First-principles data

According to RPBE, a sulfur substitutional in iridium (Fm-3m) (remark: not checked against measurements) has a formation energy relative to that of S's most stable site of 0.00 eV. At the rev-vdW-DF2//r2SCAN+rVV10 level, adsorbed SiCl4 on Si(111):Cl with every surface Si site bearing one Cl (associative (non-dissociative) adsorption at 0.87 nm⁻²) (remark: not checked against measurements) shows an adsorption energy (negative if bound) of -0.28 eV. At the optB88-vdW//rev-vdW-DF2 level, the reaction Ru(dmpd)2* → Ru(CH3C(CH)CHC(CH2)CH3)(dmpd)* + H* on Ru(0001) precovered with 5.0 H per nm² (1.59 nm² cell, dmpd: 2,4-dimethylpentadienyl) (remark: the same calculation in rev-vdW-DF2 missed its lab check on clean surfaces' barriers; the search may have missed a lower arrangement of the layer; the barrier may be too low, as DFT didn't follow the whole path; any barrier to entering the layer is left out; no saddle, as the path falls straight to the products) shows an energy of the proposed path's top relative to the gas-phase reactant of -0.72 eV. According to ωB97M-V/SMD//B3LYP-D4, the splitting of the Si–N linkage of Si(NHSiH3)2F-NHSiH3 (a molecular model of silicon nitride) by a pair of HF molecules in aqueous media (3 additional explicit water molecules, 1 M preassociated etchant, associative pathway) (remark: this method missed its lab check) has an electronic energy of the reactant complex relative to the separated reactants of -22.2 kJ/mol, an electronic energy of the first transition state relative to the separated reactants (Si-F forms) of -16.6 kJ/mol, an electronic energy of the first intermediate relative to the separated reactants (adduct) of -84.6 kJ/mol, an electronic energy of the second intermediate relative to the separated reactants (adduct) of -84.5 kJ/mol, an electronic energy of the second transition state relative to the separated reactants (Si-N breaks) of -54.7 kJ/mol and an electronic energy of the product complex relative to the separated reactants of -138.6 kJ/mol.